crystal & space group & case & method & remark & result \\
\hline
HfGeO4 & I41/amd & - & MS2 & - & conduction-band effective mass 0.44 mₑ \\
orthorhombic lanthanum yttriate & Pnma, no. 62 & As-for-O substitution (4-fold site), 1 in 24 & HSE06 hybrid DFT & - & a-axis lattice constant 6.024 Å; unit-cell parameter b 8.939 Å; unit cell dimension c 5.919 Å; average of the 4 shortest interatomic distances from the doping site 2.804 Å; relative change in volume per atom 4.993 % \\
Sr5Au4Ge & P4/mmm & - & DFT (PBEsol) & - & atomic volume 26.7 A^3/atom \\
(112̄0) Ge₅Si₄C surface & R3m, no. 160 & 5.7 Å film & PET-OMat-S (machine-learned potential) & - & surface energy 0.69 J/m² \\
La₄P₃Sb & Pmmm, no. 47 & Ge-for-P substitution (site 2 of 2), 1 in 12 & HSE06 hybrid DFT & doubtful: it includes the strain energy of another functional's geometry & ΔE_sub 2.34 eV \\
(111) MnCs₂Br₆ surface & Fm3̄m, no. 225 & 12.2 Å film & HISS & - & largest local spin magnetic moment μ_spin 3.776 μ_B \\
Cs3Rb2I5 & C2/m & (100) surface, 7.6 Å film & HSE06 hybrid DFT & - & ionization energy 5.34 eV \\
(100) AlLa₂Si surface & P2₁/m, no. 11 & 11.7 Å film & DFT (PBEsol) & - & surface energy 1.14 J/m² \\